DFT results

crystal; symmetry; method; ΔHf [eV atom⁻¹]
PtRuAl2; Fm-3m; rVV10; -0.8
RbIrSe2; P-3m1; PET-OMat-S (machine-learned potential); -0.6
Cd2HgZnS4; R3m; DFT-PBEsol; -0.6
TiPd2Sn; P4/mmm; r2SCAN+D3(BJ)-ATM; -0.6
Zr2AgIn; Cmmm; revTPSS; -0.2
Al2B3P5; Imm2; DFT-PBEsol; -0.3
HfCuSn; P-6m2; DFT-HSE06; -0.3
La6As2SbP3; C2/m; DFT-PBEsol; -1.5
Ti3NbC2N2; Cmmm; DFT-PBEsol; -1.3
PdGeS2Se; C2/m; optB88-vdW; -0.4
Pb3Zn2Te5; I-4m2; DFT-r2SCAN; -0.3
GaAl2B2Sb5; Imm2; DFT-PBEsol; 0.2